DFT results

Mg-Rh-In compound Mg<sub>5</sub>RhIn<sub>2</sub> (Amm2); SCAN+rVV10 (remark: doubtful: it includes the strain energy of another functional's geometry); enthalpy of mixing ΔH<sub>mix</sub> from the P63/mmc end members Rh<sub>3</sub>In and Mg<sub>3</sub>In -117.5 meV per atom